First-principles data

With r²SCAN+rVV10, we obtain for intermetallic K3Ir4Sn4 (I-43m, No. 217) an enthalpy of formation of -0.2 eV atom⁻¹.